a learned potential, on slabs that it relaxed and DFT didn't gives Heusler Cu2ZrAl (face: (1 0 0)) a Wulff-averaged surface energy from slabs optimized by a machine learning interatomic potential without DFT relaxation of 2.11 J/m^2, a Wulff area fraction of the main facet family from slabs relaxed with a machine-learning potential but not with DFT of 27 %, an equilibrium morphology flatness from MLFF-optimised slabs without DFT re-optimisation of 1, a Wulff shape elongation (MLIP-relaxed slabs, no DFT relaxation) of 1, a Wulff particle sphericity Ψ (surface slabs relaxed by a machine-learning force field, not DFT) of 0.99 and an area fraction of {100} facets in the Wulff shape (MLIP-relaxed slabs, no DFT relaxation) of 8 %.
a learned potential, on slabs that it relaxed and DFT didn't predicts that La3Sb2Te3 [P63/mcm] (face: (0 0 1)) has a Wulff-averaged surface energy from slabs optimized by a machine learning interatomic potential without DFT relaxation of 0.48 J/m^2, a Wulff area fraction of the main facet family from slabs relaxed with a machine-learning potential but not with DFT of 70 %, an equilibrium morphology flatness from MLFF-optimised slabs without DFT re-optimisation of 1, a Wulff shape elongation (MLIP-relaxed slabs, no DFT relaxation) of 1.37, a Wulff particle sphericity Ψ (surface slabs relaxed by a machine-learning force field, not DFT) of 0.85 and an area fraction of {001} facets in the Wulff shape (MLIP-relaxed slabs, no DFT relaxation) of 27 %.